Simulation summary

the second transition state in the aqueous oxidation of the In-As bond of In(OH)2(H2O)-AsH2 (a cluster model of InAs) by H2O2, 6 further explicit waters, etchant at 1 mol/L, multistep oxidation; at this point: As-O forms, In-As breaks, O-O breaks and H transfer
functional: ωB97M-V/SMD//B3LYP-D4
remark: probably too high, as this functional overestimates saddles with a long O-O bond
In(central)–As(leaving) Wiberg index: 0.56
IAO partial charge of the central In: 1.37 e
q$_{IAO}$(leaving As): -0.12 e